Calculated properties

r²SCAN gives YNiSi [I41md] a theoretical energy gap of 0.00 eV.
HSE06 gives tetragonal Ba3Si4Te [I4/mcm, tetragonal] a theoretical energy gap of 1.28 eV.
HSE06 predicts that Ba3Cu2O5 [Immm] has a theoretical energy gap of 2.28 eV.
r²SCAN predicts that orthorhombic CuInTiS3 [Cmcm, orthorhombic] has a theoretical energy gap of 0.00 eV.
HSE06 gives RuTe7S4O28 [P1] a theoretical energy gap of 2.26 eV.
r²SCAN+rVV10 gives trigonal GaAlSe3 [P31c, trigonal] a theoretical energy gap of 1.75 eV.
HSE06 gives rhombohedral MgSnO3 [R3c, rhombohedral] a theoretical energy gap of 4.14 eV. Experiment gives MgSnO3 (phase not stated) an optical gap of 3.38 eV (film, direct allowed, spray-deposited from 1:1 Mg:Sn solution, annealed at 500 C, Tauc plot).
r²SCAN+rVV10 predicts that orthorhombic ordered CdSe0.75S0.25 [Pmn21, orthorhombic] has a theoretical energy gap of 1.20 eV.
DD-r²SCANH with spin-orbit coupling gives BiZn6IO8F8 [P2/m] a theoretical energy gap of 3.91 eV.
HSE06 predicts that orthorhombic Sc2TeSe2 [Immm, orthorhombic] has a theoretical energy gap of 1.33 eV.
r²SCAN predicts that triclinic Ba2Mg2Zn2B3As4N3 [P-1, triclinic] has a theoretical energy gap of 1.08 eV.
HSE06 predicts that rhombohedral SnGeO3 [R-3, rhombohedral] has a theoretical energy gap of 3.29 eV.